First-principles data

c-indium sesquioxide, Na dopant on an In site, charge -1, spin 1/2, on the In site with 6 O at a mean 2.18 Å, about C1 symmetry, nucleus: In with 6 O at 2.15 to 2.22 Å, 4.54 Å from the atom with the most spin
functional: PBEsol on HSE06 geometries
remark: this charge is never the stable one; the isotropic part lacks core polarization
¹¹⁵In isotropic hyperfine constant: -39.3 MHz
¹¹⁵In anisotropic HF coupling A_aniso (A∥ = A_iso + 2A_aniso): 1.78 MHz

monoclinic IGZO [P2/m], O vacancy defect neighboring a Li dopant on a Zn site, Ga and Zn ordered in rows, charge 0, spin 1/2, on the O site with 3 In and 1 Zn at a mean 2.12 Å, about Cs symmetry, nucleus: In with 5 O at 2.13 to 2.19 Å, with the most spin
functional: HSE06
remark: this charge is never the stable one; the isotropic part lacks core polarization
¹¹⁵In isotropic hyperfine constant: 1338 MHz
¹¹⁵In anisotropic HF coupling A_aniso (A∥ = A_iso + 2A_aniso): 36.1 MHz